When ScAu2Zn2 [P21/m] is calculated with DFT-r2SCAN, the ε2^inter(0.5 eV) is 59, the ε2^inter(0.75 eV) is 50, the ε2^inter(1 eV) is 41, the ε2^inter(1.25 eV) is 40, the ε2^inter(1.5 eV) is 32 and the ε2^inter(2 eV) is 21.

We ran r2SCAN+rVV10 on LaAgGeTe3 [P21/m] and found that its energy separation between the two highest valence bands is 0.14 eV.

When Bi2MgTiO6 [P4mm] is calculated with r2SCAN shifted to the HSE06 gap, the computed offset of the absorption onset above the band gap is 1.06 eV, the direct absorption edge (α = 10 μm⁻¹) is 3.64 eV, the direct optical absorption coefficient α at λ = 589 nm is 0.00 per μm and the limiting efficiency of a 0.5-micrometre-thick solar cell based on the direct absorption spectrum is 1.1 %.

When La2TiVN5 [Cmc21] is calculated with r2SCAN shifted to the HSE06 gap, the refractive index at 589 nm for light polarized along a is 3.48, the b-axis refractive index at 589 nm is 3.26 and the nc(589 nm) is 3.10.

When FeNi4Pt4 [I4/mmm] is calculated with DFT-r2SCAN, the C_abs/V of a small sphere in water (400–700 nm) is 13 μm²/μm³ and the C_abs/V of a small sphere in water (700–1350 nm) is 3.2 μm²/μm³.

We ran DFT-r2SCAN on CsRu(SO4)2 [C2/m] and found that its net spin moment is 0.00 μ_B/atom.

When Ti3MnC2As2 [P3m1] is calculated with DFT-r2SCAN, the minimum Mn–C interatomic distance is 2.10 Å, the minimum Ti–C interatomic distance is 2.14 Å, the minimum Mn–As interatomic distance is 2.46 Å and the minimum Ti–As interatomic distance is 2.61 Å.

When Mg4Al5 [P63/mmc] is calculated with DFT-r2SCAN, the average volume per atom is 20.8 Å^3/atom.

When CaLa2YTe4 [P2/m] is calculated with r2SCAN+rVV10, the number of electrons in occupied 5d states per La atom is 2.3, the number of electrons in occupied 4f states per La atom is 0.2, the band center ε_4f − EF of occupied La states is -2.14 eV, the number of electrons in occupied 4d states per Y atom is 2.2, the number of electrons in occupied 5s states per Te atom is 1.6 and the band center ε_5s − EF of occupied Te states is -12.45 eV.

We ran DFT-r2SCAN on Bi6TiO8(PO4)2 [C2] and found that its number of electrons in occupied 3p states per P atom is 1.1, its phosphorus 3p band centre (filled states only, valence band top at zero) is -5.13 eV, its number of electrons in occupied 2p states per O atom is 5.0 and its oxygen 2p band centre (filled states only, valence band top at zero) is -2.60 eV.

We ran r2SCAN+U on CaCoF4 [I4/mcm] and found that its E above hull is 46 meV/atom and its density ρ is 3.92 g/cm^3.

We ran DFT-r2SCAN on HfZr2Rh [P4/mmm] and found that its ħω_p (intraband, unscreened) is 4.15 eV, its lowest principal unscreened plasma frequency is 3.78 eV, its lowest plasmon excitation energy is 12.94 eV, its −Re(ε)/Im(ε) at a wavelength of 633 nm is 0.13, its total solar absorptance of an opaque surface is 38 % and its daylight transmittance of a 10 nm film is 20 %.

When Au2Zn2Sn [P4/mbm] is calculated with DFT-r2SCAN, the C_abs/V of a small sphere in water (400–700 nm) is 8.1 μm²/μm³ and the C_abs/V of a small sphere in water (700–1350 nm) is 1.9 μm²/μm³.

When ordered HfTe1.5Se0.5 [P-3m1] is calculated with r2SCAN+rVV10, the total solar absorptance of an opaque surface is 60 %, the daylight transmittance of a 10 nm film is 41 %, the width of the photon-energy range with hyperbolic dispersion is 0.00 eV and the interband ε2 averaged over 800–2500 nm is 8.5.

We ran r2SCAN+rVV10 on Rb5AuO2Te [P4/mmm] and found that its shear modulus G is 10.9 GPa, its E is 28.5 GPa, its Poisson's coefficient ν is 0.30, its density ρ is 4.37 g/cm^3, its inverse volume compressibility is 23.8 GPa and its universal anisotropy is 0.97.

When Ni5Cu3Zn3 [P1] is calculated with DFT-r2SCAN, the elastic constant C45 is -9.7 GPa, the elastic constant C46 is -14.4 GPa and the elastic constant C56 is -10.2 GPa.

We ran r2SCAN+rVV10 shifted to the HSE06 gap on Tl2PbGeCl6 [C2/m] and found that its computed offset of the absorption onset above the band gap is 0.09 eV, its direct absorption edge (α = 10 μm⁻¹) is 3.42 eV, its direct optical absorption coefficient α at λ = 589 nm is 0.00 per μm and its limiting efficiency of a 0.5-micrometre-thick solar cell based on the direct absorption spectrum is 8.8 %.

When CaAgAu [Imm2] is calculated with DFT-r2SCAN, the D(EF) is 0.32 per eV per atom.

We ran r2SCAN+rVV10 on KTaS4 [C2/c] and found that its formation energy per atom is -1.06 eV per atom.

We ran DFT-r2SCAN on Mn3NiIr4 [Pmmm] and found that its Mn 3d partial density of states at the Fermi level per eV per Mn atom is 0.33, its Ni 3d partial density of states at the Fermi level per eV per Ni atom is 0.61 and its Ir 5d partial density of states at the Fermi level per eV per Ir atom is 0.59.

We ran DFT-r2SCAN on Ca5Pd [Pnma] and found that its D(EF) is 0.74 per eV per atom.

We ran DFT-r2SCAN on Sc5Ir6Al [Immm] and found that its minimum Sc–Ir interatomic distance is 2.70 Å and its minimum Ir–Al interatomic distance is 2.71 Å.

We ran DFT-r2SCAN on BaAu3P [Cmcm] and found that its reflectance at 450 nm is 42 %, its reflectance at 550 nm is 48 %, its reflectance at 633 nm is 50 % and its reflectance at 650 nm is 49 %.

When La4AuSe2S [P2/m] is calculated with r2SCAN+rVV10, the formation energy per atom is -1.93 eV per atom.